{"formula": "calcium manganese oxide Ca3Mn2O5", "sg": "Immm", "xc": "PBE+U", "maximum site-projected spin moment [Bohr magnetons]": 4.040}
{"formula": "Cd2SeS", "sg": "Pmn21", "case": "biaxially strained by +1.5% in the (001) plane, cell otherwise fixed", "xc": "PBE", "remark": "doubtful", "static dielectric constant κ": 12}